First-principles data

HgCdSeS (01-18) in R3m, HgSe (out of HgCdSeS) termination above HgCdSeS, from the bulk band edges | HSE | ionization potential (IP): 6.08 eV
ordered HgTe0.8S0.2 (11-20) in R3m, Hg5Te4S termination above Hg5Te4S | r²SCAN+rVV10 | displacement of surface tellurium atoms away from the middle of the slab: 0.33 angstrom | displacement of surface sulfur atoms away from the middle of the slab: -0.34 angstrom
BaP10 in Cmc21, (011) surface, ending in 2 P over 2 P and Ba, from the bulk band edges | r²SCAN | ionization potential (IP): 4.99 eV
magnesium tantalate in Pbcn, oxygen vacancy, Wyckoff 8d, x = 0.08, y = 0.12, z = 0.59 | r²SCAN with HSE06 band edges | ZPL position for hole capture by a center of charge +1: 3.95 eV | structural relaxation energy after a defect of charge +1 captures a hole: 1.26 eV | mean energy of the phonons coupled to hole capture by a centre of charge +1: 56 meV | S (Huang–Rhys, lower bound) for h⁺ capture at q = +1: 22.4 | classical barrier for nonradiative hole capture in charge state +1: 1.43 eV | vertical emission energy for radiative hole capture by the +1 state: 2.69 eV
Zn5SeS4 in I-4m2, interstitial S | r²SCAN with HSE06 band edges | full width at half maximum of the emission band at 300 K for electron capture at charge +1: 0.37 eV
AgAlSeS in Cc, fluorine atom occupying a sulfur lattice site, optimal growth conditions for forming the defect | r²SCAN with HSE06 band edges | formation energy ΔE_f with the Fermi level at the center of the bandgap: 1.62 eV
Sr6BiFe(BO3)6 (31-42) in R-3, 2 O termination above O | r²SCAN+U | sphere-integrated magnetisation of the outermost iron atoms: 3.93 Bohr magnetons
α-SnS in Pnma, neutral Sn vacancy, Sn-rich | r²SCAN+rVV10 | E_f (unrelaxed): 2.33 eV | Δμ_tot: 0.0 Bohr magnetons
Cu2SiS3 in Cmc21, Mg on Cu's site, in the growth that favours it most | r²SCAN with HSE06 band edges | formation energy ΔE_f with the Fermi level at the center of the bandgap: 1.20 eV
CuInSiS4 in I-4, sulfur vacancy, optimal growth conditions for forming the defect | r²SCAN with HSE06 band edges | formation energy ΔE_f with the Fermi level at the center of the bandgap: 1.20 eV
Cu2MgSiS4 in Pmn2_1 | r²SCAN with HSE06 band edges | p-type Fermi-level pinning energy relative to the valence band maximum: 0.21 eV | n-type pinning energy below the conduction band minimum: 1.93 eV
ErMoO4F in P2_1/c, antisite oxygen on the fluorine sublattice | r²SCAN with HSE06 band edges | zero-phonon line for electron capture in charge state 0: 3.02 eV | d_FC (electron capture, initial charge state 0): 1.58 eV | mean energy of the phonons coupled to electron capture by a center of charge 0: 54 meV | lower bound on the HR factor for electron capture at charge 0: 29.2 | classical energy barrier to non-radiative electron capture by the defect in charge state 0: 0.33 eV | luminescence peak if a centre of charge 0 captures an electron radiatively: 1.44 eV